DFT results

Formula, Symmetry, System, Method, Remark, Result, measured
InAl2Sc3N6, C2/m, -, mBJ, -, directional harmonic mean hole mass ⟨1/mh*⟩⁻¹ 0.651 mₑ, -
MgHgTe2, R3m, "neutral Te vacancy (next to 1 Hg and 3 Mg), 28-atom cell, from the pure elements", PBEsol, -, E_f 2.13 eV, -
scheelite WSrO4, -, "N_O center, 1 out of 16", r2SCAN, -, total spin magnetic moment of the cell 1 μB; largest local spin magnetic moment μ_spin 0.551 μB, -
CdSe, -, "slab cut parallel to the (110) plane, ca. 8 Å thick", PBEsol, -, E_vac − EF 5.01 eV, -
CuPt-ordered In0.5Al0.5P(11-20) surface, -, 6.0 Å slab, PBE0@PBE, -, computed band gap 1.88 eV, "In0.5Al0.5P (alloy, F-43m): smallest direct gap 2.61 eV (film, 6e+17 carriers per cm³, p-type cladding layer in laser structure, photoreflectance)"
Si3N4, -, "slab cut parallel to the (0001) plane, around 7 angstroms thick, outermost nitrogen swapped out for antimony", LDA, -, computed minimum direct band gap 1.397 eV, -
ordered Al0.5In0.5N, P3m1, -, PBE+D3(BJ), -, atomic volume 13.1 Å3/atom, -
GeSb2Se4, R3m, "isolated sheet, 2-layer-thick film", PBE, doubtful, E_vac − EF 5.77 eV, -
NbTa2TiC4, P-1, -, r2SCAN, -, DOS within ~0.4 eV of EF 0.310 states/eV per atom, -
orthorhombic MgGeN2(100) surface, Pna21, 11.0 Å slab, LDA, doubtful: it includes the strain energy of another functional's geometry, γ_surf 1.96 J m⁻², -
Cu3Co, Pm-3m, -, SevenNet-0 (machine-learned potential), without LO-TO splitting, maximum zone-center phonon frequency (no LO-TO splitting) 222 cm⁻¹, -
Al2GaN3(11-20) surface, P-3m1, 7.3 Å slab, r2SCAN, -, ionization potential 4.71 eV, -